First-principles data

Q: What does TASK give for extra H atom at an interstitial site near the amorphous Y$_{2}$O$_{3}$/amorphous SiO$_{2}$ interface (d = 5.6 Å into a-Y$_{2}$O$_{3}$ (interface 2), coordination 1 O + 1 Y for charge +1 and 4 Y for charge -2) (remark: one site in one model; shallow levels aren't counted; its depth differs with its charge)?
A: The lowest-formation-energy charge state with the Fermi level at the valence band edge of amorphous Y$_{2}$O$_{3}$ is 1 e and the equilibrium charge state at E$_{F}$ = E$_{C}$ in a-Y$_{2}$O$_{3}$ is -2 e.